Computed values

Calculations on bismuth arsenate (BiAsO4) (space group I4_1/amd) with DFT (r2SCAN) yield an E_form of -1.4 eV per atom. As measured, BiAsO4 (phase not stated) has a formation enthalpy of -795.21 kJ/mol (298.15 K).